Computed values

[LDA on r2SCAN+rVV10 geometries] free-standing Hf0.5Zr0.5O2 slab (parent phase: tetragonal P42/nmc, orientation: (101), cation layers: 5), indices based on a 3.6 × 3.6 × 5.2 Å unit cell, alternating Hf/Zr layers, 2 NH substituted for O per 45 Å² on each side (remark: not checked against measurements; the bare film is only metastable): E_sub per O replaced by NH (referenced to the clean slab, NH3 consumed, H2O formed, negative if favored) = 0.934 eV
[r2SCAN on r2SCAN+rVV10 geometries] free-standing ZrO2 slab (parent phase: tetragonal P42/nmc, orientation: (001), cation layers: 6), indices referred to a 3.6 × 3.6 × 5.2 Å cell, 1 × (2 N substituting for 3 O) per 26 Å² surface cell on each side (remark: not checked against measurements; the bare film is only metastable; it may have no barrier to the lower form; only metastable): energy of the substituted film plus released H2O minus that of the bare film plus consumed NH3, per 3 O replaced by 2 N = 6.353 eV
[HSE06 on r2SCAN+rVV10 geometries] freestanding (101)-oriented HfO2 thin film 4 cation layers thick, cut from the ferroelectric orthorhombic Pca2_1 phase, Ps along c, 1 × (OH⁻ on the + face, H⁺ on the − face) adsorbed per cell of area 36 Å² (remark: not checked against measurements; the bare film is only metastable): energy of reaction of the pristine film with H2O, per charge pair formed on its faces (negative if exothermic) = -2.587 eV